Computed values

* TiW2 in I4/mmm, (110) surface, 11.1 Å film: rev-vdW-DF2 vacuum work function 4.97 eV
* BaAgCuSb2(100) slab in P4/nmm, film thickness 9.4 Å: GGA-PBEsol vacuum work function 3.94 eV